Computed values

## non-crystalline InGaZnO$_4$, O atom (bonded to 2 In, 1 Ga and 1 Zn; 2.82 Å from the defect) at an O vacancy (charge +2; the missing O was bonded to 2 Ga and 1 Zn; nearest metals Zn at 1.6 Å, Ga at 2.3 Å, Ga at 2.3 Å, Ga at 2.6 Å and Ga at 3.2 Å)
r2SCAN results
remark: such values missed their lab check; a learned potential made the glass
electric quadrupole coupling constant C_Q of the O-17 nucleus: 1.27 MHz
quadrupole asymmetry parameter η: 0.63

## amorphous indium-gallium oxide (2:1 In:Ga), O atom (bonded to 2 In and 1 Ga; 3.78 Å from the defect) at an O vacancy (charge 0; the missing O was bonded to 2 In and 1 Ga; nearest metals In at 1.5 Å, In at 1.8 Å, Ga at 1.9 Å, Ga at 3.5 Å and In at 3.6 Å)
LAK on r2SCAN geometries results
remark: such values missed their lab check; a learned potential made the glass
electric quadrupole coupling constant C_Q of the O-17 nucleus: 5.26 MHz

## amorphous gallium-zinc oxide (1:5 Ga:Zn), O atom (bonded to 2 Ga and 1 Zn; 2.90 Å from the defect) at an O vacancy holding one H (charge +1; as H on metal; the missing O was bonded to 2 Ga and 1 Zn; nearest metals Ga at 1.7 Å, Zn at 1.8 Å, Ga at 3.0 Å, Zn at 3.5 Å and Zn at 3.5 Å)
r2SCAN results
remark: such values missed their lab check; a learned potential made the glass; includes a lasting rearrangement of the glass
electric quadrupole coupling constant C_Q of the O-17 nucleus: 4.99 MHz
quadrupole asymmetry parameter η: 0.61

## non-crystalline Ga$_2$O$_3$, O atom (bonded to 3 Ga at 1.82 to 2.05 Å), undefected host, quenched structure no. 4
r2SCAN with semicore states results
remark: such values missed their lab check; a learned potential made the glass
electric quadrupole coupling constant C_Q of the O-17 nucleus: 6.38 MHz

## a-In–Ga–Zn–O with cation ratio In:Ga:Zn = 5:1:3, O atom (bonded to 2 In, 1 Ga and 1 Zn at 1.87 to 2.51 Å), undefected host, quenched structure no. 3
HSE06 on r2SCAN geometries results
remark: such values missed their lab check; a learned potential made the glass
electric quadrupole coupling constant C_Q of the O-17 nucleus: -2.93 MHz

## amorphous In-Ga oxide (In:Ga = 1:1), O atom (of a hydroxyl; neighbours In at 2.13 Å (which has 6 O), In at 2.13 Å (5 O); H at 0.982 Å; 0.98 Å from the defect) at interstitial H (charge +1; as a hydroxyl; nearest metals Ga at 2.4 Å, In at 2.7 Å, In at 2.8 Å, Ga at 3.1 Å and Ga at 3.3 Å)
r2SCAN results
remark: such values missed their lab check; a learned potential made the glass
electric quadrupole coupling constant C_Q of the O-17 nucleus: 6.82 MHz
quadrupole asymmetry parameter η: 0.71

## amorphous gallium-zinc oxide (1:1 Ga:Zn), O atom (bonded to 2 Ga and 1 Zn; 2.89 Å from the defect) at interstitial H (charge -1; as a hydroxyl; nearest metals Ga at 2.2 Å, Ga at 2.4 Å, Zn at 2.4 Å, Zn at 2.6 Å and Zn at 2.7 Å)
r2SCAN results
remark: such values missed their lab check; a learned potential made the glass; metals trap two of the electrons, and in HSE06 such forms are almost never as stable as charge +1; includes a lasting rearrangement of the glass
electric quadrupole coupling constant C_Q of the O-17 nucleus: 6.32 MHz
quadrupole asymmetry parameter η: 0.34

## non-crystalline In$_2$O$_3$, O atom (bonded to 4 In; 3.82 Å from the defect) at interstitial H (charge +1; as a hydroxyl; nearest metals In at 2.9 Å, In at 2.9 Å, In at 2.9 Å, In at 3.1 Å and In at 3.1 Å)
r2SCAN results
remark: such values missed their lab check; a learned potential made the glass
electric quadrupole coupling constant C_Q of the O-17 nucleus: -2.22 MHz
quadrupole asymmetry parameter η: 0.88

## amorphous gallium-zinc oxide (1:2 Ga:Zn), O atom (bonded to 1 Ga and 3 Zn; 3.16 Å from the defect) at interstitial H (charge -1; as H on metal; nearest metals Zn at 1.6 Å, Zn at 1.8 Å, Zn at 2.8 Å, Zn at 3.2 Å and Ga at 3.3 Å)
HSE06 on r2SCAN geometries results
remark: such values missed their lab check; a learned potential made the glass; usually not the lowest form at this charge; includes a lasting rearrangement of the glass
electric quadrupole coupling constant C_Q of the O-17 nucleus: 1.73 MHz

## amorphous In-Ga-Zn oxide (In:Ga:Zn = 10:1:1), O atom (bonded to 4 In; 3.74 Å from the defect) at interstitial H (charge -1; as a hydroxyl; nearest metals In at 2.4 Å, In at 2.5 Å, In at 2.5 Å, In at 2.6 Å and In at 3.1 Å)
LAK on r2SCAN geometries results
remark: such values missed their lab check; a learned potential made the glass; it may ionize in a larger cell; metals trap two of the electrons, and in HSE06 such forms are almost never as stable as charge +1; includes a lasting rearrangement of the glass
electric quadrupole coupling constant C_Q of the O-17 nucleus: -2.38 MHz

## amorphous indium-zinc oxide (2:1 In:Zn), O atom (bonded to 2 In and 2 Zn at 1.89 to 2.19 Å), undefected host, quenched structure no. 2
r2SCAN with semicore states results
remark: such values missed their lab check; a learned potential made the glass
electric quadrupole coupling constant C_Q of the O-17 nucleus: 2.50 MHz

## amorphous In-Ga-Zn oxide (In:Ga:Zn = 3:1:2), O atom (of a hydroxyl; neighbours Zn at 1.99 Å (which has 4 O), In at 2.16 Å (6 O), Ga at 2.30 Å (5 O); H at 0.973 Å; 0.97 Å from the defect) at interstitial H (charge +1; as a hydroxyl; nearest metals Zn at 2.5 Å, In at 2.7 Å, Ga at 2.8 Å, Ga at 3.0 Å and In at 3.1 Å)
HSE06 on r2SCAN geometries results
remark: such values missed their lab check; a learned potential made the glass; the structure isn't a minimum in HSE06
electric quadrupole coupling constant C_Q of the O-17 nucleus: -5.99 MHz
quadrupole asymmetry parameter η: 0.58

## amorphous indium-zinc oxide (1:1 In:Zn), O atom (bonded to 3 In and 1 Zn; 3.37 Å from the defect) at an O vacancy (charge 0; the missing O was bonded to 4 In; nearest metals In at 1.9 Å, In at 2.1 Å, In at 2.2 Å, In at 2.4 Å and Zn at 3.5 Å)
HSE06 on r2SCAN geometries results
remark: such values missed their lab check; a learned potential made the glass; it may ionize in a larger cell
electric quadrupole coupling constant C_Q of the O-17 nucleus: -3.29 MHz

## a-In–Ga–Zn–O with cation ratio In:Ga:Zn = 1:1:2, O atom (bonded to 1 In and 3 Zn; 3.52 Å from the defect) at interstitial H (charge +1; as a hydroxyl; nearest metals Zn at 2.3 Å, In at 2.5 Å, Zn at 2.6 Å, In at 2.7 Å and Zn at 3.2 Å)
LAK on r2SCAN geometries results
remark: such values missed their lab check; a learned potential made the glass
electric quadrupole coupling constant C_Q of the O-17 nucleus: 1.22 MHz

## amorphous In-Ga-Zn oxide (In:Ga:Zn = 2:2:1), O atom (bonded to 1 In and 2 Ga at 1.85 to 2.10 Å), defect-free, quenched sample 3
r2SCAN results
remark: such values missed their lab check; a learned potential made the glass
electric quadrupole coupling constant C_Q of the O-17 nucleus: 5.40 MHz
quadrupole asymmetry parameter η: 0.55

## a-In–Ga–Zn–O with cation ratio In:Ga:Zn = 2:1:2, O atom (bonded to 1 In, 1 Ga and 1 Zn at 1.83 to 2.11 Å), undefected host, quenched structure no. 1
r2SCAN results
remark: such values missed their lab check; a learned potential made the glass
electric quadrupole coupling constant C_Q of the O-17 nucleus: 5.04 MHz
quadrupole asymmetry parameter η: 0.49